Computed values

Compound & Symmetry & System & Theory & Remark & Result \\
\hline
NiGa$_4$Al & I4/mcm, #140 & Zn at the Ga position, substituted fraction x = 1/16 & HSE & doubtful & near-Fermi-level density of states (DOS, window half-width ≈ 0.4 eV) 0.226 states/eV per atom \\
LaCN2F & Cmcm & (100) surface, 7.7 Å film & r²SCAN & - & surface energy σ 0.7 J m⁻² \\